{"compound": "amorphous Ta2O5 surface with an OH density of 4.7 nm⁻²", "system": "reaction [C2H5O]* + MoO2Cl2 → Cl* + [C2H5O]MoO2Cl at a full inhibitor layer of ethanol (bound by EtOH + OH* → C2H5O* + H2O; 4.7 per nm²), less one molecule per cell,, cell footprint 1.27 nm², gas pressure set to 10 Pa", "method": "transition-state theory on r²SCAN+rVV10", "remark": "not checked against measurements; in the adsorbed product the ligand only bridges to the surface; one patch of a glass that a learned potential made; the slab has a lower form; with estimated vibrations", "Arrhenius activation energy for desorption of the gaseous product at 400 °C [eV]": 0.93, "log10(A_des / s⁻¹) for the gaseous product at 400 °C": 20.0, "lg(k_des/s⁻¹) for gaseous product desorption, T = 400 °C": 13.1}
{"compound": "amorphous MoO3 with 4.1 OH per nm² (a model of molybdenum's native oxide)", "system": "reaction Ru(tmm)(CO)3 → Ru(tmm)(CO)2* + CO (Ru(tmm)(CO)3 = tricarbonyl(trimethylenemethane)ruthenium) at a full inhibitor layer of acetic acid (bound by AcOH + OH* → C2H3O2* + H2O; 4.1 per nm²), 1.46 nm² cell, gas at 10 Pa", "method": "transition-state theory on rev-vdW-DF2//r²SCAN+rVV10", "remark": "not checked against measurements; a structure isn't fully relaxed; one patch of a glass that a learned potential made; the reference layer relaxed to a lower form; with estimated vibrations", "Arrhenius activation energy for desorption of the gaseous product at 250 °C [eV]": 0.14, "lg(k_des/s⁻¹) for gaseous product desorption, T = 250 °C": 12.5}
{"compound": "wurtzite-structure (B4) CoO(0001) with 5.7 bridging OH per nm², standing in for the native oxide of cobalt", "system": "reaction C6H6N* + H2O → aniline + OH* at a full inhibitor layer of aniline (bound by aniline + OH* → C6H6N* + H2O; 3.6 per nm²), cell footprint 1.40 nm², gas pressure set to 10 Pa", "method": "transition-state theory on r²SCAN+rVV10", "remark": "this method missed its lab check on layers' densities and losses", "Arrhenius activation energy for desorption of the gaseous product at 250 °C [eV]": 0.85, "log10(A_des / s⁻¹) for the gaseous product at 250 °C": 18.7, "lg(k_des/s⁻¹) for gaseous product desorption, T = 250 °C": 10.5, "log10 of the fraction of impinging molecules that react at 250 °C": -1.2}
{"compound": "amorphous InGaZnO4 surface with an OH density of 6.9 nm⁻²", "system": "reaction [C4H9S]* + MoO2Cl2 → Cl* + [C4H9S]MoO2Cl at a full inhibitor layer of butanethiol (bound by BuSH + OH* → C4H9S* + H2O; 5.2 per nm²), less one molecule per cell,, cell footprint 1.16 nm², gas pressure set to 10 Pa", "method": "transition-state theory on optB88-vdW//r²SCAN+rVV10", "remark": "not checked against measurements; one patch of a glass that a learned potential made; the separated products may be too high; the slab has a lower form; with estimated vibrations", "Arrhenius activation energy for desorption of the gaseous product at 400 °C [eV]": 1.00, "lg(k_des/s⁻¹) for gaseous product desorption, T = 400 °C": 11.1}
{"compound": "amorphous Si3N4 with 4.3×10¹⁴ cm⁻² NH2 and 4.3×10¹⁴ cm⁻² NH", "system": "reaction C7H5O2* + H* → PhCOOH at a full inhibitor layer of benzoic acid (bound by PhCOOH + NH2* → C7H5O2* + NH3; 4.3 per nm²), 1.16 nm² supercell", "method": "transition-state theory on rev-vdW-DF2//r²SCAN+rVV10", "remark": "r2SCAN+rVV10 missed its lab check on layers' densities and losses; its edge-sharing tetrahedra may be unusually reactive; one patch of a glass that a learned potential made; other bonds change too; the slab has a lower form", "Arrhenius activation energy for desorption of the gaseous product at 250 °C [eV]": 0.85, "lg(k_des/s⁻¹) for gaseous product desorption, T = 250 °C": 9.8}
{"compound": "amorphous Al2O3 surface with an OH density of 7.2 nm⁻²", "system": "reaction O-H* + SiPh(OMe)3 → O-SiPh(OMe)2* + MeOH (SiPh(OMe)3 = trimethoxy(phenyl)silane), cell footprint 2.22 nm², gas pressure set to 10 Pa", "method": "transition-state theory on HSE06-D3(BJ)//r²SCAN+rVV10", "remark": "not checked against measurements; one patch of a glass that a learned potential made; the slab has a lower form; with estimated vibrations", "Arrhenius activation energy for desorption of the gaseous product at 250 °C [eV]": 0.68, "lg(k_des/s⁻¹) for gaseous product desorption, T = 250 °C": 10.0}
{"compound": "clean W(110)", "system": "reaction C4H7O* + H2O → butanal + OH* at a full inhibitor layer of butanal (bound by butanal → C4H7O* + ½ H2; 4.0 per nm²), cell footprint 1.48 nm², gas pressure set to 10 Pa", "method": "transition-state theory on rev-vdW-DF2//r²SCAN+rVV10", "remark": "r2SCAN+rVV10 missed its lab check on layers' densities and losses; other bonds change too", "Arrhenius activation energy for desorption of the gaseous product at 250 °C [eV]": 1.12, "lg(k_des/s⁻¹) for gaseous product desorption, T = 250 °C": 8.5}
{"compound": "clean Mo(110)", "system": "reaction C6H6N* + H2 → aniline + H* at a full inhibitor layer of aniline (bound by aniline → C6H6N* + ½ H2; 2.6 per nm²), cell footprint 1.54 nm², gas pressure set to 10 Pa", "method": "transition-state theory on rev-vdW-DF2//r²SCAN+rVV10", "remark": "r2SCAN+rVV10 missed its lab check on layers' densities and losses", "Arrhenius activation energy for desorption of the gaseous product at 250 °C [eV]": 2.31, "lg(k_des/s⁻¹) for gaseous product desorption, T = 250 °C": -2.6}
{"compound": "amorphous HfO2 surface with an OH density of 6.7 nm⁻²", "system": "reaction O-H* + APTES → O-Si(OEt)2(C3H8N)* + EtOH (APTES = (3-aminopropyl)triethoxysilane), cell footprint 1.19 nm², gas pressure set to 10 Pa", "method": "transition-state theory on HSE06-D3(BJ)//r²SCAN+rVV10", "remark": "not checked against measurements; one patch of a glass that a learned potential made; with estimated vibrations", "Arrhenius activation energy for desorption of the gaseous product at 250 °C [eV]": 0.62, "lg(k_des/s⁻¹) for gaseous product desorption, T = 250 °C": 10.3}
{"compound": "amorphous TiO2 surface with an OH density of 4.1 nm⁻²", "system": "reaction O-H* + Ru(dmpd)2 → O-Ru(dmpd)* + Hdmpd (Ru(dmpd)2 = bis(2,4-dimethylpentadienyl)ruthenium), cell footprint 1.46 nm², gas pressure set to 10 Pa", "method": "transition-state theory on optB88-vdW//r²SCAN+rVV10", "remark": "not checked against measurements; one patch of a glass that a learned potential made", "Arrhenius activation energy for desorption of the gaseous product at 250 °C [eV]": 1.82, "lg(k_des/s⁻¹) for gaseous product desorption, T = 250 °C": 3.5}
{"compound": "amorphous SiO2 surface with an OH density of 4.1 nm⁻²", "system": "reaction O-H* + AlMe2(OiPr) → O-AlMe2* + iPrOH (AlMe2(OiPr) = isopropoxodimethylaluminium) at a full inhibitor layer of bis(dimethylamino)dimethylsilane (bound by SiMe2(NMe2)2 + H* → SiC4H12N* + C2H7N; 2.1 per nm²), cell footprint 1.45 nm², gas pressure set to 10 Pa", "method": "transition-state theory on ωB97M-V//r²SCAN+rVV10", "remark": "not checked against measurements; one patch of a glass that a learned potential made; the slab has a lower form; with estimated vibrations", "Arrhenius activation energy for desorption of the gaseous product at 250 °C [eV]": 0.94, "lg(k_des/s⁻¹) for gaseous product desorption, T = 250 °C": 7.9}
{"compound": "AlN(0001) with θ(NH2) = 0.75 and θ(NH3) = 0.25 per top-layer Al atom", "system": "reaction NH2* + BuSH → SBu* + NH3 (BuSH = butanethiol), cell footprint 1.00 nm², gas pressure set to 10 Pa", "method": "transition-state theory on rev-vdW-DF2//r²SCAN+rVV10", "remark": "not checked against measurements; the polar slab has an unscreened field", "Arrhenius activation energy for desorption of the gaseous product at 250 °C [eV]": 0.15, "lg(k_des/s⁻¹) for gaseous product desorption, T = 250 °C": 12.2}
{"compound": "Si(110) slab with one H adsorbed on each Si atom of the top layer", "system": "reaction Si-H* + Si2H6 → Si-SiH3* + SiH4, cell footprint 1.25 nm², gas pressure set to 10 Pa", "method": "transition-state theory on optB88-vdW//r²SCAN+rVV10", "remark": "not checked against measurements", "Arrhenius activation energy for desorption of the gaseous product at 250 °C [eV]": 0.12, "lg(k_des/s⁻¹) for gaseous product desorption, T = 250 °C": 12.1}
{"compound": "amorphous Si2N2O surface model with NH2, OH and NH groups at respective areal densities of 1.7, 3.4 and 3.4 nm⁻²", "system": "reaction Ru(tmm)(CO)3 → Ru(tmm)(CO)2* + CO (Ru(tmm)(CO)3 = tricarbonyl(trimethylenemethane)ruthenium), cell footprint 1.18 nm², gas pressure set to 10 Pa", "method": "transition-state theory on r²SCAN+rVV10", "remark": "not checked against measurements; its edge-sharing tetrahedra may be unusually reactive; one patch of a glass that a learned potential made; the slab has a lower form; with estimated vibrations", "Arrhenius activation energy for desorption of the gaseous product at 250 °C [eV]": 0.21, "log10(A_des / s⁻¹) for the gaseous product at 250 °C": 13.4, "lg(k_des/s⁻¹) for gaseous product desorption, T = 250 °C": 11.3}
{"compound": "hydroxylated m-ZrO2(-111) with 4.5 × 10¹⁴ bridging OH/cm²", "system": "reaction C4H9S* + H2 → BuSH + H* at a full inhibitor layer of butanethiol (bound by BuSH + OH* → C4H9S* + H2O; 3.0 per nm²), cell footprint 1.33 nm², gas pressure set to 10 Pa", "method": "transition-state theory on optB88-vdW//r²SCAN+rVV10", "remark": "r2SCAN+rVV10 missed its lab check on layers' densities and losses; the reference surface relaxed to a lower form; the surface rearranged as it relaxed", "Arrhenius activation energy for desorption of the gaseous product at 250 °C [eV]": 1.20, "lg(k_des/s⁻¹) for gaseous product desorption, T = 250 °C": 6.1}
{"compound": "clean Co(0001)", "system": "reaction [C2H5O]* + HfCl4 → Cl* + [C2H5O]HfCl3 at a full inhibitor layer of ethanol (bound by EtOH → C2H5O* + ½ H2; 5.4 per nm²), less one molecule per cell,, cell footprint 1.47 nm², gas pressure set to 10 Pa", "method": "transition-state theory on r²SCAN+rVV10", "remark": "not checked against measurements; other bonds change too; the reference layer relaxed to a lower form; with estimated vibrations", "Arrhenius activation energy for desorption of the gaseous product at 250 °C [eV]": 0.88, "log10(A_des / s⁻¹) for the gaseous product at 250 °C": 18.1, "lg(k_des/s⁻¹) for gaseous product desorption, T = 250 °C": 9.6}
{"compound": "θ-TaN(0001), with a full layer of NH in the places of the next N", "system": "reaction N-H* + HfCl4 → N-HfCl3* + HCl, cell footprint 0.89 nm², gas pressure set to 10 Pa", "method": "transition-state theory on optB88-vdW//r²SCAN+rVV10", "remark": "not checked against measurements; its electronic state is in doubt", "Arrhenius activation energy for desorption of the gaseous product at 250 °C [eV]": 0.38, "lg(k_des/s⁻¹) for gaseous product desorption, T = 250 °C": 10.7}
{"compound": "O-terminated TiN(111) with 1 ML O on the sites of the next N layer and H on 1/3 of the O atoms", "system": "reaction O-H* + MoOCl4 → O-MoOCl3* + HCl, cell footprint 0.93 nm², gas pressure set to 10 Pa", "method": "transition-state theory on r²SCAN+rVV10", "remark": "not checked against measurements; with estimated vibrations", "Arrhenius activation energy for desorption of the gaseous product at 250 °C [eV]": 0.43, "log10(A_des / s⁻¹) for the gaseous product at 250 °C": 15.0, "lg(k_des/s⁻¹) for gaseous product desorption, T = 250 °C": 10.8}
{"compound": "hexagonal-phase La2O3(0001) hydroxylated to 10.0 OH groups/nm²", "system": "reaction O-H* + HfCl4 → O-HfCl3* + HCl, cell footprint 1.20 nm², gas pressure set to 10 Pa", "method": "transition-state theory on optB88-vdW//r²SCAN+rVV10", "remark": "not checked against measurements; other bonds change too; the slab has a lower form; the surface has many forms, and lower ones may exist; with estimated vibrations", "Arrhenius activation energy for desorption of the gaseous product at 250 °C [eV]": 0.46, "lg(k_des/s⁻¹) for gaseous product desorption, T = 250 °C": 12.8}
{"compound": "clean Cu(111)", "system": "reaction [C4H9O3P]H* + RuCp2 → [C4H9O3P]Ru(C5H5)* + CpH (RuCp2 = bis(cyclopentadienyl)ruthenium) at a full inhibitor layer of butylphosphonic acid (bound by BuPO3H2 → PC4H10O3* + ½ H2; 5.4 per nm²), less one molecule per cell,, cell footprint 1.48 nm², gas pressure set to 10 Pa", "method": "transition-state theory on r²SCAN+rVV10", "remark": "not checked against measurements; the reference layer relaxed to a lower form; with estimated vibrations", "Arrhenius activation energy for desorption of the gaseous product at 250 °C [eV]": 1.59, "log10(A_des / s⁻¹) for the gaseous product at 250 °C": 16.4, "lg(k_des/s⁻¹) for gaseous product desorption, T = 250 °C": 1.2}
{"compound": "Cu2O(100) with 5.6 bridging OH per nm² (a model of copper's native oxide), carrying the product of O-H* + MoCl5 → O-MoCl4* + HCl", "system": "reaction MoCl4* + H2 → MoHCl3* + HCl, cell footprint 1.43 nm², gas pressure set to 10 Pa", "method": "transition-state theory on optB88-vdW//r²SCAN+rVV10", "remark": "not checked against measurements", "Arrhenius activation energy for desorption of the gaseous product at 250 °C [eV]": 0.25, "lg(k_des/s⁻¹) for gaseous product desorption, T = 250 °C": 12.4}